{"formula": "Al2FeLa3O9", "sg": "P4/mmm, #123", "case": "at a pressure of 12 GPa", "xc": "PBEsol", "remark": "doubtful: the k-mesh, or the interpolation on it, may be too coarse", "largest single-site spin moment (m_max) [μB]": 1.987}